DFT results

crystal; space group; functional; result
tetragonal Ga5Al4; I4/mmm; r2SCAN; "imaginary part of the interband dielectric function at 0.5 eV 269; imaginary part of the interband dielectric function at 0.75 eV 97; imaginary part of the interband dielectric function at 1 eV 69; imaginary part of the interband dielectric function at 1.25 eV 40; imaginary part of the interband dielectric function at 1.5 eV 33; imaginary part of the interband dielectric function at 2 eV 18"
Mg2Pt5Sb; Pbam; r2SCAN; "imaginary part of the interband dielectric function at 0.5 eV 54; imaginary part of the interband dielectric function at 0.75 eV 29; imaginary part of the interband dielectric function at 1 eV 39; imaginary part of the interband dielectric function at 1.25 eV 40; imaginary part of the interband dielectric function at 1.5 eV 46; imaginary part of the interband dielectric function at 2 eV 34"
YCu2As2O4Te2; C2/m; r2SCAN; "imaginary part of the interband dielectric function at 0.5 eV 6.2; imaginary part of the interband dielectric function at 0.75 eV 7.3; imaginary part of the interband dielectric function at 1 eV 6.9; imaginary part of the interband dielectric function at 1.25 eV 2.3; imaginary part of the interband dielectric function at 1.5 eV 2.3; imaginary part of the interband dielectric function at 2 eV 5.9"
cubic MnIr7; Fm-3m; r2SCAN; "imaginary part of the interband dielectric function at 0.5 eV 192; imaginary part of the interband dielectric function at 0.75 eV 91; imaginary part of the interband dielectric function at 1 eV 57; imaginary part of the interband dielectric function at 1.25 eV 44; imaginary part of the interband dielectric function at 1.5 eV 43; imaginary part of the interband dielectric function at 2 eV 30"
monoclinic Ti4CN; P21/c; r2SCAN; "imaginary part of the interband dielectric function at 0.5 eV 27; imaginary part of the interband dielectric function at 0.75 eV 23; imaginary part of the interband dielectric function at 1 eV 21; imaginary part of the interband dielectric function at 1.25 eV 22; imaginary part of the interband dielectric function at 1.5 eV 19; imaginary part of the interband dielectric function at 2 eV 17"
orthorhombic Mg5Pt6Zn; Cmmm; r2SCAN; "imaginary part of the interband dielectric function at 0.5 eV 17; imaginary part of the interband dielectric function at 0.75 eV 11; imaginary part of the interband dielectric function at 1 eV 15; imaginary part of the interband dielectric function at 1.25 eV 20; imaginary part of the interband dielectric function at 1.5 eV 21; imaginary part of the interband dielectric function at 2 eV 16"
tetragonal La4RuCu3; P4/mmm; r2SCAN; "imaginary part of the interband dielectric function at 0.5 eV 80; imaginary part of the interband dielectric function at 0.75 eV 56; imaginary part of the interband dielectric function at 1 eV 28; imaginary part of the interband dielectric function at 1.25 eV 16; imaginary part of the interband dielectric function at 1.5 eV 14; imaginary part of the interband dielectric function at 2 eV 19"
orthorhombic LaNiSi2; Cmmm; r2SCAN; "imaginary part of the interband dielectric function at 0.5 eV 35; imaginary part of the interband dielectric function at 0.75 eV 22; imaginary part of the interband dielectric function at 1 eV 26; imaginary part of the interband dielectric function at 1.25 eV 25; imaginary part of the interband dielectric function at 1.5 eV 22; imaginary part of the interband dielectric function at 2 eV 21"
hexagonal CeCo4B; P6/mmm; r2SCAN; "imaginary part of the interband dielectric function at 0.5 eV 81; imaginary part of the interband dielectric function at 0.75 eV 47; imaginary part of the interband dielectric function at 1 eV 46; imaginary part of the interband dielectric function at 1.25 eV 37; imaginary part of the interband dielectric function at 1.5 eV 32; imaginary part of the interband dielectric function at 2 eV 26"
Tl2AgHg2Br8; C2/m; r2SCAN+rVV10; "imaginary part of the interband dielectric function at 0.5 eV 0.00; imaginary part of the interband dielectric function at 0.75 eV 0.00; imaginary part of the interband dielectric function at 1 eV 0.15; imaginary part of the interband dielectric function at 1.25 eV 2.4; imaginary part of the interband dielectric function at 1.5 eV 1.6; imaginary part of the interband dielectric function at 2 eV 1.1"
cubic TiNiZnAl; F-43m; r2SCAN; "imaginary part of the interband dielectric function at 3 eV 16; imaginary part of the interband dielectric function at 5 eV 10"
orthorhombic Ba2CuAl; Amm2; r2SCAN; "imaginary part of the interband dielectric function at 0.5 eV 45; imaginary part of the interband dielectric function at 0.75 eV 28; imaginary part of the interband dielectric function at 1 eV 18; imaginary part of the interband dielectric function at 1.25 eV 15; imaginary part of the interband dielectric function at 1.5 eV 16; imaginary part of the interband dielectric function at 2 eV 15"
orthorhombic Ir2CuZn3; Cmmm; r2SCAN; "imaginary part of the interband dielectric function at 0.5 eV 25; imaginary part of the interband dielectric function at 0.75 eV 29; imaginary part of the interband dielectric function at 1 eV 29; imaginary part of the interband dielectric function at 1.25 eV 28; imaginary part of the interband dielectric function at 1.5 eV 25; imaginary part of the interband dielectric function at 2 eV 20"
Ti2MnNiPd2Al2; P-4m2; r2SCAN; "imaginary part of the interband dielectric function at 0.5 eV 38; imaginary part of the interband dielectric function at 0.75 eV 24; imaginary part of the interband dielectric function at 1 eV 21; imaginary part of the interband dielectric function at 1.25 eV 20; imaginary part of the interband dielectric function at 1.5 eV 22; imaginary part of the interband dielectric function at 2 eV 23"
orthorhombic Sc6InGa5; Immm; r2SCAN; "imaginary part of the interband dielectric function at 0.5 eV 17; imaginary part of the interband dielectric function at 0.75 eV 20; imaginary part of the interband dielectric function at 1 eV 29; imaginary part of the interband dielectric function at 1.25 eV 44; imaginary part of the interband dielectric function at 1.5 eV 36; imaginary part of the interband dielectric function at 2 eV 25"
tetragonal MgZr3; P4/mmm; r2SCAN; "imaginary part of the interband dielectric function at 0.5 eV 58; imaginary part of the interband dielectric function at 0.75 eV 47; imaginary part of the interband dielectric function at 1 eV 48; imaginary part of the interband dielectric function at 1.25 eV 39; imaginary part of the interband dielectric function at 1.5 eV 33; imaginary part of the interband dielectric function at 2 eV 21"